Computed values

[LAK on r²SCAN geometries] reduced-density amorphous InGaZnO₄ (ρ = 5.24 g cm⁻³), Zn atom (bonded to 4 O; 3.73 Å from the defect) at an O vacancy (charge +2; the missing O was bonded to 1 In, 2 Ga and 1 Zn; nearest metals Ga at 1.9 Å, Ga at 2.0 Å, Zn at 2.1 Å, In at 2.5 Å and Zn at 3.7 Å) (remark: such values missed their lab check; a learned potential made the glass; includes a lasting rearrangement of the glass): C_Q(⁶⁷Zn) = 24.6 MHz